{"compound": "a-InGaZnO4 (cooling rate 270 K/ps)", "system": "Zn atom (bonded to 4 O; 3.60 Å from the defect) at interstitial H (charge -1; as a hydroxyl; nearest metals In at 2.5 Å, In at 2.5 Å, In at 2.8 Å, Zn at 2.8 Å and In at 3.0 Å)", "method": "HSE06 on r²SCAN geometries", "remark": "such values missed their lab check; a learned potential made the glass; metals trap two of the electrons, and in HSE06 such forms are almost never as stable as charge +1", "⁶⁷Zn quadrupole coupling C_Q (eQV_zz/h) [MHz]": 21.6}